Computed values

Compound, Symmetry, Case, Functional, Remark, Formation energy [eV]
cadmium pyrophosphate, P1̄, "neutral O vacancy (site 5 of 7), 44-atom cell, μ_i = μ_i(pure element)", HSE06, doubtful: it includes the strain energy of another functional's geometry, 4.38